tetragonal VNbO$_{5}$ [P4/nmm]; rVV10; orientationally averaged effective hole mass (harmonic average) 2.247 m_0; Voigt–Reuss–Hill shear modulus 35.04 GPa; E$_{Hill}$ 90.04 GPa; C$_{11}$ 187.9 GPa; C$_{12}$ 92.08 GPa
cubic LiScC [F$\bar{4}$3m]; DFT-LDA; orientationally averaged effective hole mass (harmonic average) 0.920 m_0; Voigt–Reuss–Hill shear modulus 70.52 GPa; E$_{Hill}$ 176.9 GPa; C$_{11}$ 273.6 GPa; C$_{12}$ 43.10 GPa
trigonal BeZn$_{2}$SeTe$_{2}$ [P3m1]; PBEsol+D3; orientationally averaged effective hole mass (harmonic average) 0.242 m_0
monoclinic Cd$_{4}$MgBeSe$_{5}$Te [Cm]; DFT (PBEsol); orientationally averaged effective hole mass (harmonic average) 0.292 m_0; Voigt–Reuss–Hill shear modulus 16.61 GPa; E$_{Hill}$ 44.92 GPa; VRH Poisson's ratio 0.352; v$_{L}$ (polycrystal) 3.737 km s⁻¹
monoclinic W$_{2}$MoS$_{5}$Se [Cm]; GFN1-xTB (tight binding) (remark: doubtful: it relaxed to a cell whose proportions differ from the given one's by over 8%); orientationally averaged effective hole mass (harmonic average) 0.734 m_0
rhombohedral KLaAg$_{2}$I$_{6}$ [R3]; DFT (PBEsol) (remark: doubtful); orientationally averaged effective hole mass (harmonic average) 0.860 m_0
tetragonal Li$_{3}$AgBr$_{2}$ [I4/mmm]; DFT (PBEsol); orientationally averaged effective hole mass (harmonic average) 0.061 m_0; Voigt–Reuss–Hill shear modulus 14.69 GPa; E$_{Hill}$ 37.13 GPa; C$_{11}$ 47.66 GPa; C$_{12}$ 22.84 GPa
trigonal Hf$_{2}$TiGeC$_{4}$ [P3m1]; SCAN+rVV10; orientationally averaged effective hole mass (harmonic average) 1.272 m_0